Computed values

Within PBEsol+DMFT, the (11-20) facet of GaNiTa (P-6m2) (8.2 Å thick film) is found to have a largest local d moment surviving at long times in the paramagnet of 0.111 μB, a largest instantaneous d-shell magnetic moment of 1.044 μB and a ratio of the quasiparticle effective mass to the band mass of 1.164.
Pb at the Ge position (Pb_{Ge}) in Heusler Co2FeGe (25% Pb substitution) was studied in PBEsol+DMFT, where its largest local d moment surviving at long times in the paramagnet equals 2.593 μB and its largest instantaneous d-shell magnetic moment equals 2.768 μB.
Within PBEsol+DMFT, MnBe3Se4 (P-43m) (remark: not the ground state) is found to have a largest local d moment surviving at long times in the paramagnet of 4.776 μB and a largest instantaneous d-shell magnetic moment of 4.800 μB.
A neutral Mn vacancy (V_{Mn}) in MnF2 (Pbcn) (24-atom supercell) was studied in PBEsol+DMFT, where its largest local d moment surviving at long times in the paramagnet equals 4.921 μB and its largest instantaneous d-shell magnetic moment equals 4.929 μB.
Au9MnMg2 (P4/mmm) was studied in PBEsol+DMFT, where its largest local d moment surviving at long times in the paramagnet equals 3.962 μB and its largest instantaneous d-shell magnetic moment equals 4.034 μB.
Mg at the In position (Mg_{In}) (site 1 of 2) in In3Pt12Mn (P4/mmm) (site fraction 1/6) was studied in PBEsol+DMFT, where its largest local d moment surviving at long times in the paramagnet equals 3.909 μB and its largest instantaneous d-shell magnetic moment equals 4.018 μB.
The (110) facet of MnMoAs (F-43m) (9.9 Å thick film) was studied in PBEsol+DMFT, where its largest local d moment surviving at long times in the paramagnet equals 2.786 μB and its largest instantaneous d-shell magnetic moment equals 3.227 μB.
Within PBEsol+DMFT, the (010) facet of VCsSSe2 (P-1) (19.7 Å thick film) is found to have a largest local d moment surviving at long times in the paramagnet of 1.306 μB and a largest instantaneous d-shell magnetic moment of 2.108 μB.
Within PBEsol+DMFT, Ir at the Co position (Ir_{Co}) in CoAgF4 (Cmmm) (site fraction 1/4) (remark: not the ground state; doubtful: the run may have ended in a false, metastable or unconverged electronic or spin state) is found to have a largest local d moment surviving at long times in the paramagnet of 2.878 μB and a largest instantaneous d-shell magnetic moment of 2.899 μB.
A neutral Bi-on-La antisite (site 2 of 2) in La2BiFeO6 (R3) (30-atom cell) was studied in PBEsol+DMFT, where its largest local d moment surviving at long times in the paramagnet equals 4.751 μB and its largest instantaneous d-shell magnetic moment equals 4.775 μB.
CrLaB4 (Cmmm) was studied in PBEsol+DMFT, where its largest local d moment surviving at long times in the paramagnet equals 0.194 μB, its largest instantaneous d-shell magnetic moment equals 1.929 μB and its ratio of the quasiparticle effective mass to the band mass equals 1.224.
Within PBEsol+DMFT, VO2 (Pbca) is found to have a largest local d moment surviving at long times in the paramagnet of 0.927 μB, a largest instantaneous d-shell magnetic moment of 1.568 μB and a ratio of the quasiparticle effective mass to the band mass of 5.248.
Within PBEsol+DMFT, a neutral Se vacancy (V_{Se}) in FeSeO3F (P21/c) (48-atom supercell) (remark: not the ground state) is found to have a largest local d moment surviving at long times in the paramagnet of 4.756 μB and a largest instantaneous d-shell magnetic moment of 4.779 μB.
In2CrSe2S2 (Imma) was studied in PBEsol+DMFT, where its largest local d moment surviving at long times in the paramagnet equals 3.596 μB and its largest instantaneous d-shell magnetic moment equals 3.771 μB.
Within PBEsol+DMFT, CsCl-type InRh is found to have a largest local d moment surviving at long times in the paramagnet of 0.090 μB and a largest instantaneous d-shell magnetic moment of 1.143 μB.
The (001) facet of SnCr4S8 (F-43m) (10.0 Å thick film) was studied in PBEsol+DMFT, where its largest local d moment surviving at long times in the paramagnet equals 3.095 μB and its largest instantaneous d-shell magnetic moment equals 3.331 μB.
Within PBEsol+DMFT, Ni substituting for Rh in Sr3InRhO6 (R-3c) (1 in 4) is found to have a largest local d moment surviving at long times in the paramagnet of 1.721 μB and a largest instantaneous d-shell magnetic moment of 1.788 μB.
Within PBEsol+DMFT, Al substituting for Ni (6-fold site) in ScNi5 (P6/mmm) (6.67% Al) is found to have a largest local d moment surviving at long times in the paramagnet of 0.153 μB and a largest instantaneous d-shell magnetic moment of 1.022 μB.
A neutral As-on-Ni antisite (As_{Ni}) in ZnNiAs (F-43m) (24-atom supercell) was studied in PBEsol+DMFT, where its largest local d moment surviving at long times in the paramagnet equals 0.041 μB and its largest instantaneous d-shell magnetic moment equals 0.934 μB.
A neutral Fe vacancy in MgLa2FeO6 (R-3) (40-atom cell) was studied in PBEsol+DMFT, where its largest local d moment surviving at long times in the paramagnet equals 2.872 μB and its largest instantaneous d-shell magnetic moment equals 3.137 μB.
Within PBEsol+DMFT, CoSr2O2Cl2 (I4/mmm) is found to have a largest local d moment surviving at long times in the paramagnet of 2.857 μB and a largest instantaneous d-shell magnetic moment of 2.886 μB.
Within PBEsol+DMFT, MoNb2Ti (Fm-3m) is found to have a largest local d moment surviving at long times in the paramagnet of 0.294 μB, a largest instantaneous d-shell magnetic moment of 1.753 μB and a ratio of the quasiparticle effective mass to the band mass of 1.167.
Within PBEsol+DMFT, Co at the Cr position (Co_{Cr}) in Cr2LaP2 (I4/mmm) (site fraction 1/10) is found to have a largest local d moment surviving at long times in the paramagnet of 1.094 μB and a largest instantaneous d-shell magnetic moment of 2.233 μB.
Within PBEsol+DMFT, Ga2Mn2Ge (P-3m1) is found to have a largest local d moment surviving at long times in the paramagnet of 2.049 μB and a largest instantaneous d-shell magnetic moment of 2.694 μB.